Simulation summary

Q: What does r2SCAN-D4/SMD//B3LYP-D4 with no outer waters give for the aqueous conversion of [La(C5H7O2)(H2O)7]²⁺ (tricapped trigonal prismatic, singlet, ligand bound by 2 carbonyl O) to [La(C5H7O2)(H2O)6]²⁺ (square antiprismatic, singlet, ligand bound by 2 carbonyl O) (balanced by liquid water; ligand, in any protonation state: acetylacetonate) (remark: not checked against measurements)?
A: The standard Gibbs energy difference (products − reactants) at 25 °C is 2.7 kJ/mol.

Q: What does HSE give for Rh substituting for Zr in baddeleyite (O2Zr) (in its lowest form at each charge) (remark: not checked against measurements)?
A: The lowest principal value of the defect elastic dipole, q = -1, Fermi energy at the valence-band maximum (expansion positive) is -8.4 eV, the middle of the three eigenvalues of the elastic dipole P, charge state q = -1, Fermi level pinned at the VBM, P > 0 for expansion is -2.5 eV and the most positive principal value of the elastic dipole tensor for charge state -1, Fermi level pinned at the VBM (positive for an expansive defect) is 4.1 eV.